Simulation summary

Crystal; Space group; System; Theory; Electron affinity [eV]
Pb2SnS3; -; (100) film, about 8 Å thick ({110} on the underlying cubic axes); r2SCAN+rVV10; 3.3
magnesium cadmium telluride MgCd₂Te₃; Cc; (010)-oriented surface, 20.6 Å film; r2SCAN; 3.7
ordered AlP₀.₅As₀.₅; Pca2₁; (100)-oriented surface, 6.8 Å film; SCAN; 3.9
Rb4Au2O; C2/m; (010) surface, 10.8 Å film; r2SCAN+D3(BJ); 1.7